Simulation summary

B2 TmAu by GGA-PBEsol => E_form -0.9 eV per atom
cubic Cs2NaCeF6 (space group Fm-3m) by HSE => E_form -3.4 eV per atom
orthorhombic CaMn2PdO6 (space group Cmmm) by r²SCAN+U => E_form -2.0 eV per atom
hexagonal Rh2SF (space group P-6m2) by GGA-PBE => E_form -0.5 eV per atom
CaBiF7 (space group P21) by r²SCAN => E_form -2.7 eV per atom
cubic KBe4SbO7 (space group F-43m) by r²SCAN => E_form -2.5 eV per atom
monoclinic Gd5O4(SeO3)2Br3 (space group C2/m) by r²SCAN => E_form -2.7 eV per atom
cubic BaAlSi (space group P2_13) by GGA-PBE => E_form -0.3 eV per atom
LiAlZr2S6 (space group P-31m) by r²SCAN+rVV10 => E_form -1.6 eV per atom
orthorhombic Y6Co2B (space group Immm) by GGA-PBEsol => E_form -0.1 eV per atom
orthorhombic PdBr4 (space group Cmmm) by rev-vdW-DF2 => E_form -0.2 eV per atom
trigonal NaP2N3H2 (space group P31m) by HSE => E_form -0.5 eV per atom